DFT results

When ordered Al₀.₅Ga₀.₅P₀.₅As₀.₅ [Pmc2₁, no. 26] is calculated with GFN1-xTB (tight binding), the mixing enthalpy with respect to Pmc21 Al₂PAs and Pmc21 Ga₂PAs is -36.62 meV per atom.